fluorine adatom on carbon-precovered iridium (111) (3.9 × 10¹⁴ C atoms/cm²), 1.03 nm² cell; rev-vdW-DF2 (remark: the search may have missed a lower arrangement of the layer); smallest bond length between F of the adsorbate and Ir of the surface: 1.95 angstrom